Simulation summary

r2SCAN meta-GGA run on amorphous In-Zn oxide (In:Zn = 1:5), In atom (with a share of the trapped electrons; neighbours O at 2.19, 2.22, 2.23 and 2.23 Å; nearest metal Zn at 3.05 Å; 2.12 Å from the defect) at an O vacancy (charge 0; the missing O was bonded to 1 In and 3 Zn; nearest metals In at 2.1 Å, Zn at 2.2 Å, Zn at 2.5 Å, Zn at 2.7 Å and Zn at 3.1 Å) (remark: such values missed their lab check, which had only other elements; a learned potential made the glass; it may ionize in a larger cell) finished: C_Q(¹¹⁵In) = 92 MHz, asymmetry parameter of the nuclear quadrupole interaction = 0.44
r²SCAN ΔSCF on r²SCAN+rVV10 geometries run on clean W(110), B atom (in B2H5; bonded to 3 H and B, and to 3 W of the surface) of the adsorbed product of the step B2H6 → H* + B2H5* (B2H6 dissociates at its B-H bond), coverage 0.88 per nm² (remark: its lab check passed, but had no case like this; the product may have lower forms) finished: B 1s core-level binding energy relative to EF (calibrated against one experimental peak) = 189.63 eV
r2SCAN meta-GGA run on 4H-silicon carbide, N_{i}–N_{C} center, on the quasi-cubic site of C, net spin 1 μB at charge +1 and 0 μB at charge 0, in a metastable form at charge 0 (remark: it has rearranged away from the named sites; such energies were too low in their lab check) finished: Eem^vert (e⁻ capture, initial q = +1) = 0.50 eV, vertical photoionization energy for electron emission from charge state 0 = 2.52 eV, classical (Franck-Condon) emission energy for radiative hole capture at charge 0 = 0.09 eV, Franck-Condon photoionization energy for hole release from charge +1 = 2.11 eV
ωB97M-V/SMD//B3LYP-D4 with no outer waters and a literature proton hydration energy run on ionization equilibrium [Hg(CH3N5)(OH)(H2O)2]⁺ ⇌ H⁺ + [Hg(CH2N5)(OH)(H2O)] + H2O in aqueous media, ligand, in any protonation state: 5-aminotetrazolate (remark: this method missed its lab check; the method's mean absolute error on like measurements is 4.1 log units) finished: −log₁₀ Ka (T = 25 °C) = -1.2, standard Gibbs free energy change for the reaction at 25 °C = -6.7 kJ/mol
HSE06 hybrid DFT run on rutile TiO2 [P42/mnm], Rh on Ti's site, charge +1, spin 1, about Cs symmetry, nucleus: Ti with 6 O at 1.82 to 2.16 Å, 3.66 Å from the atom with the most spin, mean of 2 alike (remark: hardly checked against measurements for such a metal) finished: ⁴⁷Ti isotropic hyperfine coupling constant = 0.45 MHz, axial component of the ⁴⁷Ti hyperfine tensor, (A∥ − a_iso)/2 = -0.31 MHz
r²SCAN on HSE06 geometries run on ferroelectric orthorhombic hafnia, Sc_{Hf}, charge 0, spin 1/2, about C1 symmetry, nucleus: O with 2 Hf at 2.02 to 2.11 Å and 1 Sc at 2.16 Å, 2.68 Å from the atom with the most spin (remark: a lower, rearranged state exists; the electron may be partly the host's own) finished: Voronoi atomic spin population ρ = 0.064 electrons
r2SCAN meta-GGA run on sinoite (disilicon dinitride oxide), P_{Si}–Al_{Si} center, charge 0, atom: O with 1 P at 1.52 Å and 1 Al at 1.77 Å, 1.5 Å from the defect finished: ground-state Bader charge of O = -1.58 e, defect-induced change in the Bader charge on oxygen = 0.06 e
r²SCAN+rVV10 run on pyridine adsorbed on fluorinated bixbyite In2O3(111), with 10.1 F per nm², coverage 0.56 per nm², intact (remark: not checked against measurements; one of several forms of this termination) finished: binding energy to the surface (negative if bound) = -1.72 eV
RPBE on rescaled r²SCAN geometries run on cubic CoSi2 (cobalt disilicide) [Fm-3m, cubic], cleavage through a sheet of Cr on Co sites in the (111) plane, fluorite-type structure, 2.05 Cr per nm² or 1 per 4 primitive cells of the plane, neutral cell, cut between atomic planes 1.53 Å apart, with Si outermost on both sides (remark: not checked against measurements) finished: change in rigid work of separation per Cr atom relative to the pure crystal = -0.31 eV, peak cohesive stress in unrelaxed cleavage, approximated by the stress at r2SCAN's peak-stress opening = 24.6 GPa, peak traction change Δσ_max/σ_max,0 relative to the pure crystal (estimated at the r²SCAN peak opening) = -2.3 %
ωB97X-D3(BJ) run on intermediate of the gas-phase ligand exchange Rh(MeCp)(chd) + Al(CH3)3 → Rh(CH3)(chd) + Al(MeCp)(CH3)2, singlet, with both the old and the new bonds; chd: 1,3-cyclohexadiene finished: Rh-C bond length (bond that breaks during the reaction) = 2.32 Å, bond order (Mayer) of the Rh–C bond broken on going from reactants to products = 0.80, Al-C bond length (bond that breaks during the reaction) = 2.21 Å, bond order (Mayer) of the Al–C bond broken on going from reactants to products = 0.44, r_Rh–C (bond formed during the reaction) = 2.15 Å, Mayer bond order for the rhodium–carbon bond established in the course of the reaction = 0.68
r2SCAN meta-GGA run on Ge (germanium), F_{i}–Al_{Ge} center, at the measured lattice, charge -2, C3v symmetry finished: d(Al–F) at the defect (64-atom host supercell, 1 k-point) = 1.788 Å, total spin magnetic moment = 0 μ_B
LAK on r²SCAN geometries run on amorphous indium zinc oxide with an atomic In:Zn ratio of 1:3, O atom (bonded to 2 In and 2 Zn; 2.93 Å from the defect) at an O vacancy holding two H (charge 0; as two H on metals; the missing O was bonded to 1 In and 3 Zn; nearest metals In at 2.0 Å, Zn at 2.1 Å, Zn at 2.1 Å, Zn at 2.3 Å and In at 3.3 Å) (remark: such values missed their lab check; a learned potential made the glass) finished: nuclear quadrupole coupling constant C_Q of ¹⁷O = -2.61 MHz
r²SCAN+rVV10//rev-vdW-DF2 run on AlH(CH3)2I* + Cu* ⟶ AlH(CH3)I* + Cu(CH3)* on the mixed Al-Cu termination of the η2 phase of CuAl, (001) with axes b < c < a (remark: this method puts whole depositions too far uphill) finished: reaction energy for separately adsorbed reactants and products = -0.77 eV
HSE06 hybrid DFT run on Si (silicon), Zn_{Si}–Pt_{Si} center, in its lowest form at each charge finished: change in defect formation energy at -1.5% volumetric strain under hydrostatic deformation, charge state 0 = -23 meV, change in defect formation energy at +1.5% volumetric strain under hydrostatic deformation, charge state 0 = 14 meV, strain-induced change in formation energy of the defect in charge state 0, most favourable orientation, (001) biaxial strain of -2% = -85 meV, strain-induced change in formation energy of the defect in charge state 0, most favourable orientation, (001) biaxial strain of +2% = -8 meV, E_form(ε = -1%) − E_form(ε = 0), uniaxial σ ∥ [110], q = 0, lowest-energy orientation = -34 meV, E_form(ε = +1%) − E_form(ε = 0), uniaxial σ ∥ [110], q = 0, lowest-energy orientation = -15 meV
transition-state theory with Eckart tunneling on PBE0-D3(BJ)//ωB97X-D3(BJ) run on reaction of Hf(CH3O)4 with HI to form Hf(CH3O)3I and CH3OH in the gas phase (remark: the same calculation in ωB97M-V missed its lab check on rates; overstated, as the saddle lies below the reactants) finished: log₁₀ of the second-order rate constant (cm³ molecule⁻¹ s⁻¹) in the infinite-pressure limit at 100 °C = -11.3, log₁₀ of the second-order rate constant (cm³ molecule⁻¹ s⁻¹) in the infinite-pressure limit at 200 °C = -11.7, log₁₀ of the second-order rate constant (cm³ molecule⁻¹ s⁻¹) in the infinite-pressure limit at 300 °C = -11.9, log₁₀ of the second-order rate constant (cm³ molecule⁻¹ s⁻¹) in the infinite-pressure limit at 400 °C = -12.1
r2SCAN meta-GGA run on amorphous gallium zinc oxide with an atomic Ga:Zn ratio of 1:2, Ga atom (bonded to 4 O; 3.34 Å from the defect) at interstitial H (charge +1; as a hydroxyl; nearest metals Zn at 2.4 Å, Zn at 2.5 Å, Zn at 2.6 Å, Zn at 3.2 Å and Zn at 3.2 Å) (remark: not checked against measurements; a learned potential made the glass; without the cell's charged background, about 0.2 eV higher per unit of positive charge; with the core hole its sign may differ) finished: ΔEB(Ga 1s, initial state) with respect to the pristine-film Ga average = 0.04 eV, defect-induced initial-state shift in the Ga 1s binding energy of the same atom = 0.09 eV
DD-PBE0 on HSE06 geometries run on InGaZnO4 [P2/m], vacancy of O, Ga and Zn ordered in rows, charge +1, spin 1/2, on the O site with 3 In and 1 Zn at a mean 2.12 Å, about Cs symmetry, nucleus: In with 6 O at 2.15 to 2.21 Å, 5.81 Å from the atom with the most spin (remark: this charge is never the stable one) finished: e²Qq/h of ¹¹⁵In = 152 MHz, Voronoi atomic spin population ρ = 0.002 electrons
ωB97X-D3(BJ) run on reactant complex of the gas-phase protolysis MoCp2Cl2 + HI → MoCp2ClI + HCl, singlet finished: Mo-Cl bond length (bond that breaks during the reaction) = 2.45 Å, bond order (Mayer) of the Mo–Cl bond broken on going from reactants to products = 0.82, H-I bond length (bond that breaks during the reaction) = 1.66 Å, bond order (Mayer) of the H–I bond broken on going from reactants to products = 0.84, r_Mo–I (bond formed during the reaction) = 4.54 Å, Mayer bond order for the molybdenum–iodine bond established in the course of the reaction = 0.02
ωB97M-V/SMD//B3LYP-D4 run on first transition state in the aqueous cleavage of the Si-C bond of Si(OH)3-C6H5 (a cluster model of a low-k film, as made or after a plasma) by acid hydrolysis with H3O⁺, 3 further explicit waters, etchant at 1 mol/L, direct path with no adduct; at this point: H transfer finished: Wiberg bond index of the Si–C bond to the leaving group = 0.56, q_IAO(central Si) = 1.89 e, IAO partial charge of the leaving carbon atom = -0.56 e
r2SCAN meta-GGA run on rock salt Al0.67Sc0.33N with C on 4.17% of the anion sites and O on 4.17% of the anion sites, stress-free, one quasi-random Al32Sc16C2N44O2 cell (remark: the same calculation in r2SCAN+rVV10 missed its lab check) finished: energy relative to the wurtzite phase = 161.9 meV per formula unit
r2SCAN meta-GGA run on SrTiO3 [Pm-3m], (110) surface, cubic perovskite structure, 16.6 Å slab, relaxed in the 1×1 cell, a cut that shares one atomic plane's atoms between the two sides, with O outermost on both sides, for the O atom 0.92 Å below the outermost atom (remark: in r2SCAN the structure is unstable, or nearly so, even before it's strained; may depend on the slab's thickness) finished: outward displacement from the ideal bulk position = 0.12 Å, lateral atomic relaxation from the bulk-truncated position = 0.20 Å, partial charge from Bader analysis = -1.34 e, closest O-Ti contact = 2.001 Å
r²SCAN on HSE06 geometries run on alpha-quartz GeO2 [P3121], Y on Ge's site next to interstitial H, charge +1, spin 1/2, about C1 symmetry, nucleus: Ge with 4 O at 1.72 to 1.79 Å, 1.79 Å from the atom with the most spin (remark: a lower, rearranged state exists; the isotropic part lacks core polarization) finished: a_iso(⁷³Ge) = 24.7 MHz, ⁷³Ge dipolar hyperfine constant T (A∥ = a_iso + 2T) = 0.47 MHz
r²SCAN+rVV10 run on clean Al(111), band of the C-O stretch of CO bonded to Mo (the lower in wavenumber of 2 such; 4 modes per cell) at the reacting site after the step Mo(CO)6 → Mo(CO)5* + CO*, 1.1 nm² cell (remark: such values missed their lab check in r2SCAN+rVV10; the product may have lower forms) finished: harmonic freq. (intensity-weighted avg.) = 2033 cm⁻¹
r²SCAN+rVV10 run on O-covered Ag(100) at a coverage of 9.0 O atoms/nm², starting from the clean surface, reaction H2O(g) → O(surface) + H2(g), 1.33 nm² cell (remark: this method missed its lab check; a rebuilt layer, which a real surface needn't reach) finished: integral reaction energy at this coverage, averaged from zero coverage = 1.78 eV